DFT results

compound  space group  system  method  remark  result
rutile titanium dioxide  P4₂/mnm  Ti-site Re, charge 0, spin 3/2, about D2h symmetry, nucleus: Ti with 6 O at 1.92 to 2.00 Å, 2.99 Å from the atom with the most spin, mean of 2 alike  DFT-HSE06  not checked against measurements; the sign means little, as η is near 1  ⁴⁷Ti quadrupolar coupling constant -16.3 MHz; quadrupole asymmetry parameter 0.98
4H-silicon carbide  -  defect pair of the N interstitial and Si-site Ti, 4H polytype, charge 0, spin 1/2, on the quasi-cubic site of Si, about Cs symmetry, nucleus: Ti with 1 N at 1.92 Å and 4 C at 2.01 to 2.06 Å, part of the defect, 1.92 Å from the atom with the most spin  PBEsol on HSE06 geometries  not checked against measurements  ⁴⁷Ti quadrupolar coupling constant -47.6 MHz
β-Ga2O3  C2/m  Al on Ga's site next to Ti on Ga's site, charge 0, spin 1/2, on the Ga site with 6 O at a mean 2.00 Å and the Ga site with 6 O at a mean 2.00 Å, about C1 symmetry, nucleus: Ti with 6 O at 1.96 to 2.15 Å, part of the defect and with the most spin  PBEsol on HSE06 geometries  not checked against measurements  ⁴⁷Ti quadrupolar coupling constant 17.6 MHz
β-Si3N4  P63/m  Al on Si's site next to Ti on Si's site, charge 0, spin 1/2, about C1 symmetry, nucleus: Ti with 4 N at 1.83 to 1.89 Å, part of the defect, 4.48 Å from the atom with the most spin  r²SCAN on HSE06 geometries  not checked against measurements  ⁴⁷Ti quadrupolar coupling constant -22.6 MHz
monoclinic hafnium oxide  -  defect pair of Hf-site Zr and Hf-site Ti, charge -2, spin 1, about C1 symmetry, nucleus: Ti with 7 O at 2.14 to 2.34 Å, part of the defect and with the most spin  PBEsol on HSE06 geometries  not checked against measurements  ⁴⁷Ti quadrupolar coupling constant -20.2 MHz
magnesium oxide  Fm3̄m  defect pair of Mg-site Ti and O-site F, charge +1, spin 1, about C4v symmetry, nucleus: Ti with 5 O at 2.13 to 2.16 Å and 1 F at 2.24 Å, part of the defect and with the most spin  PBEsol on HSE06 geometries  not checked against measurements  ⁴⁷Ti quadrupolar coupling constant -11.1 MHz
baddeleyite (zirconia)  -  defect pair of the O vacancy and Zr-site Ti, charge 0, spin 1, on the O site with 3 Zr at a mean 2.09 Å, about C1 symmetry, nucleus: Ti with 6 O at 2.04 to 2.28 Å, part of the defect and with the most spin  DD-PBE0 on HSE06 geometries  not checked against measurements; the sign means little, as η is near 1  ⁴⁷Ti quadrupolar coupling constant 38.1 MHz